First-principles data

formula  symmetry  functional  cell volume per atom [A^3/atom]
TiRuBi2O6  C2/m, No. 12  PET-OMat-S (machine-learned potential)  12.9